- gaseous Nb(OEt)2⁻, triplet, anion of: diethoxoniobium: r2SCAN-D4//ωB97X-D3(BJ) (remark: the singlet is spin-contaminated, so the true gap is probably about twice this) electronic energy of the singlet relative to the triplet 0.05 eV
- gaseous Ru(allyl)I, name: (allyl)iodoruthenium: PBE0-D3(BJ)//ωB97X-D3(BJ) (remark: the singlet is spin-contaminated, so the true gap is probably about twice this) electronic energy of the singlet relative to the triplet 0.36 eV
- gaseous OsH3⁺, triplet, cation of: osmium trihydride: r2SCAN-D4//ωB97X-D3(BJ) (remark: the singlet is spin-contaminated, so the true gap is probably about twice this) electronic energy of the singlet relative to the triplet 0.30 eV
- gaseous Zr(NMe2)⁺, triplet, rearranged, cation of: (dimethylamido)zirconium: r2SCAN-D4//ωB97X-D3(BJ) (remark: the singlet is spin-contaminated, so the true gap is probably about twice this) electronic energy of the singlet relative to the triplet 0.22 eV
- gaseous TiCl2(OtBu)⁻, triplet, anion of: (tert-butoxo)dichlorotitanium: r2SCAN-D4//ωB97X-D3(BJ) (remark: the singlet is spin-contaminated, so the true gap may differ much) electronic energy of the singlet relative to the triplet 0.17 eV
- gaseous TiCl(OH)2⁻, triplet, anion of: chlorodihydroxotitanium: ωB97M-V//ωB97X-D3(BJ) (remark: the singlet is spin-contaminated, so the true gap may differ much; a ground state's spin is unsure) electronic energy of the singlet relative to the triplet 0.07 eV
- gaseous SO, name: sulfur monoxide: B2GP-PLYP-D3(BJ)//ωB97X-D3(BJ) (remark: the singlet is spin-contaminated, so the true gap is probably about twice this) electronic energy of the singlet relative to the triplet 0.33 eV
- gaseous Sn(iPr)⁻, triplet, anion of: isopropyltin: ωB97M-V//ωB97X-D3(BJ) (remark: the singlet is spin-contaminated, so the true gap is probably about twice this) electronic energy of the singlet relative to the triplet 0.17 eV
- gaseous BiCl2⁻, triplet, anion of: bismuth dichloride: ωB97M-V//ωB97X-D3(BJ) electronic energy of the singlet relative to the triplet 0.16 eV
- gaseous PtI2, name: platinum diiodide: PBE0-D3(BJ)//ωB97X-D3(BJ) (remark: the singlet is spin-contaminated, so the true gap is probably about twice this) electronic energy of the singlet relative to the triplet 0.21 eV
- gaseous Ru(OAc)⁺, triplet, cation of: (acetato)ruthenium: B2GP-PLYP-D3(BJ)//ωB97X-D3(BJ) (remark: the singlet is spin-contaminated, so the true gap is probably about twice this) electronic energy of the singlet relative to the triplet 0.43 eV
- gaseous ZrCl2I⁻, triplet, anion of: dichloroiodozirconium: r2SCAN-D4//ωB97X-D3(BJ) (remark: the singlet is spin-contaminated, so the true gap may differ much; a ground state's spin is unsure) electronic energy of the singlet relative to the triplet 0.10 eV